DFT results

We ran r²SCAN on Rh₂Hf₃C₂ (I4/mmm, #139) and found that its position of the reflectivity dip is 460 nm and its reflectivity at the dip wavelength is 40 %.
When Au5Zn4Ga (P4/mmm) is calculated with r²SCAN, the position of the reflectivity dip is 510 nm and the reflectivity at the dip wavelength is 72 %.